Simulation summary

r²SCAN+U predicts that A-site-ordered BaPrMn$_2$O$_6$ has a Ba 5d contribution to N(E$_F$) in states per eV per Ba atom of 0.002, a Pr 5d contribution to N(E$_F$) in states per eV per Pr atom of 0.003, a Mn 3d contribution to N(E$_F$) in states per eV per Mn atom of 0.25 and an O 2p contribution to N(E$_F$) in states per eV per O atom of 0.058.

DFT (r2SCAN) predicts that Au7In2SnBi2 [C2/m] has a Bi 6p contribution to N(E$_F$) in states per eV per Bi atom of 0.51.

DFT (r2SCAN) predicts that Sr$_8$GaRh$_3$O$_{16}$ [I$\bar{4}$2m, no. 121] has a Sr 4d contribution to N(E$_F$) in states per eV per Sr atom of 0.047, a Ga 4s contribution to N(E$_F$) in states per eV per Ga atom of 0.001, a Ga 4p contribution to N(E$_F$) in states per eV per Ga atom of 0.012, a Rh 4d contribution to N(E$_F$) in states per eV per Rh atom of 1.79 and an O 2p contribution to N(E$_F$) in states per eV per O atom of 0.28.

DFT (r2SCAN) gives PuAl$_2$Si$_2$ [Imma, no. 74] a Pu 6d contribution to N(E$_F$) in states per eV per Pu atom of 0.25, a Pu 5f contribution to N(E$_F$) in states per eV per Pu atom of 1.05, an Al 3p contribution to N(E$_F$) in states per eV per Al atom of 0.094 and a Si 3p contribution to N(E$_F$) in states per eV per Si atom of 0.10.

DFT (r2SCAN) gives Sc$_3$Mg [P4/mmm, no. 123] a Sc 3d contribution to N(E$_F$) in states per eV per Sc atom of 0.73.

r²SCAN+rVV10 predicts that La$_2$In$_5$Bi$_5$ [C2/m, no. 12] has a La 5d contribution to N(E$_F$) in states per eV per La atom of 0.35, a La 4f contribution to N(E$_F$) in states per eV per La atom of 0.12, an In 5s contribution to N(E$_F$) in states per eV per In atom of 0.10, an In 5p contribution to N(E$_F$) in states per eV per In atom of 0.22, a Bi 6s contribution to N(E$_F$) in states per eV per Bi atom of 0.030 and a Bi 6p contribution to N(E$_F$) in states per eV per Bi atom of 0.41.

DFT (r2SCAN) predicts that NiAgBi$_2$ [P$\bar{3}$m1, no. 164] has a Ni 3d contribution to N(E$_F$) in states per eV per Ni atom of 0.40, an Ag 4d contribution to N(E$_F$) in states per eV per Ag atom of 0.046, a Bi 6s contribution to N(E$_F$) in states per eV per Bi atom of 0.032 and a Bi 6p contribution to N(E$_F$) in states per eV per Bi atom of 0.39.

DFT (r2SCAN) gives CaMg3Zn4 [Pmma] a Ca 3d contribution to N(E$_F$) in states per eV per Ca atom of 0.78 and a Zn 3d contribution to N(E$_F$) in states per eV per Zn atom of 0.006.

DFT (r2SCAN) predicts that Mg$_6$Au$_5$Ge [Cmmm, no. 65] has an Au 5d contribution to N(E$_F$) in states per eV per Au atom of 0.049, a Ge 4s contribution to N(E$_F$) in states per eV per Ge atom of 0.039 and a Ge 4p contribution to N(E$_F$) in states per eV per Ge atom of 0.52.

DFT (r2SCAN) gives Ti$_4$Ni$_{15}$Sb [P4/mmm, no. 123] a Ti 3d contribution to N(E$_F$) in states per eV per Ti atom of 0.25, a Ni 3d contribution to N(E$_F$) in states per eV per Ni atom of 0.28, a Sb 5s contribution to N(E$_F$) in states per eV per Sb atom of 0.009 and a Sb 5p contribution to N(E$_F$) in states per eV per Sb atom of 0.86.

DFT (r2SCAN) predicts that Ru3ZnAl4 [P4/mmm] has a Ru 4d contribution to N(E$_F$) in states per eV per Ru atom of 0.43, a Zn 3d contribution to N(E$_F$) in states per eV per Zn atom of 0.013 and an Al 3p contribution to N(E$_F$) in states per eV per Al atom of 0.15.

DFT (r2SCAN) gives LaPtGa [P63/mmc] a La 5d contribution to N(E$_F$) in states per eV per La atom of 0.79, a La 4f contribution to N(E$_F$) in states per eV per La atom of 0.12, a Pt 5d contribution to N(E$_F$) in states per eV per Pt atom of 0.23, a Ga 4s contribution to N(E$_F$) in states per eV per Ga atom of 0.031 and a Ga 4p contribution to N(E$_F$) in states per eV per Ga atom of 0.78.